hydroxylated α-cristobalite SiO₂(101) (single silanols, 4.9 OH/nm²), band of the O-H stretch of hydrogen-bonded OH bonded to Si (one mode per cell) at the reacting site before the step O-HfCl3* + N2H4 → O-HfCl2(NHNH2)* + HCl (earlier: HfCl4 binds at O-H and loses Cl as HCl), in-plane cell area of 1.6 nm²; PBEsol (remark: not checked against measurements); IR intensity per cell with the field normal to the surface 130 km/mol
otherwise H-covered Si(001)-2×1, band of the O-H stretch of OH bonded to Si (one mode per cell) at the reacting site after the step H2O(g) → OH* + H* (at the two atoms of one dimer (bare Si and bare Ge)), 2.4 nm² cell; r²SCAN+rVV10 (remark: not checked against measurements; the product may have lower forms); IR intensity per cell with the field normal to the surface 7.3 km/mol
β-Si3N4(0001) with 6.0 NH2 and 6.0 NH per nm², band of the rock of NH2 bonded to Si (the higher in wavenumber of 2 such; 2 modes per cell) at the reacting site after the step Ru(chd)(CO)3 → Ru(chd)(CO)2* + CO (chd = 1,3-cyclohexadiene), 1.5 nm² cell; rev-vdW-DF2 (remark: not checked against measurements; the product may have lower forms; less sure, as it couples to atoms that were held); IR intensity per cell with the field normal to the surface 1.7 km/mol